Formula; Space group; Method; Remark; Result
cubic NbRh3(110)/rhombohedral SnSb2Te4(0001); -; r2SCAN+rVV10 with HSE06 band edges; this method failed a lab check: a barrier's change between two metals on one substrate; "electron barrier -0.0105 eV; hole barrier 0.229 eV"
hexagonal V2GaC(0001) on an orthorhombic FeAl3Si2(001) substrate; -; r2SCAN+rVV10; -; "work of separation 4.15 J/m²; shortest distance across 2.38 Å; contact potential 0.265 eV"
Ta(110) bonded to rhombohedral trifluoride-type AlF3(01−12); -; r2SCAN+rVV10 with HSE06 band edges; -; electron barrier 3.05 eV
hexagonal TiB2(0001) on a hexagonal CdS(0001)A substrate, lattice match 3; -; r2SCAN+rVV10; this method failed a lab check: work of separation; work of separation 3.45 J/m²
monoclinic Ba3As14(010) on an orthorhombic BaMgF4(010) substrate, lattice match 2; -; r2SCAN+rVV10; -; "work of separation 0.239 J/m²; shortest distance across 2.80 Å; interface dipole 1.20 eV"
L12 Al3Dy; -; r²SCAN; -; bulk modulus 85 GPa
hexagonal Ti3AlC2(0001) on a cubic Si(100) substrate; -; r2SCAN+rVV10; this method failed a lab check: work of separation; work of separation 3.72 J/m²
cubic LuIr2(110)/rhombohedral LaAlO3(11-20); -; r2SCAN+rVV10 with HSE06 band edges; this method failed a lab check: a barrier's change between two metals on one substrate; "electron barrier 2.07 eV; hole barrier 3.17 eV"
trigonal Mg5CaSb4; P-3m1; r²SCAN; -; volume 27.3 Å³ per atom
Mn6NiGaN2; Fm-3m; r²SCAN; -; "largest atomic moment 3.08 μB; magnetisation 2.04 T; size of the spin polarisation at Fermi level 28 %; lead of parallel spins over the best other order 27 meV per magnetic atom"
tetragonal RuO2(100)/orthorhombic AlTaO4(010); -; r2SCAN+rVV10 with HSE06 band edges; this method failed a lab check: a barrier's change between two metals on one substrate; "electron barrier 3.06 eV; hole barrier 1.93 eV"
orthorhombic AlGaN2(010) [wurtzite (10-10)] on a monoclinic MgWO4(010) substrate; -; r2SCAN+rVV10; -; "work of separation 1.57 J/m²; shortest distance across 2.02 Å; interface dipole 1.13 eV"
hexagonal MoP(10-11) on a cubic TmTl(110) substrate; -; r2SCAN+rVV10; -; "work of separation 3.08 J/m²; shortest distance across 2.65 Å; contact potential 0.438 eV"
ZrO2–FeSi3 interface; -; r2SCAN with HSE06 band edges; "a learned potential made the glass; doubtful"; hole barrier 3.96 eV
hexagonal Ti2AlN(0001)/rhombohedral ZnGeO3(0001); -; r2SCAN+rVV10 with HSE06 band edges; this method failed a lab check: a barrier's change between two metals on one substrate; "electron barrier -0.327 eV; hole barrier 4.79 eV"
cubic KMgF3(100)/hexagonal WS2(0001) junction; -; r2SCAN+rVV10 with HSE06 band edges; -; "valence offset (film less substrate) -3.89 eV; conduction offset (film less substrate) 4.41 eV"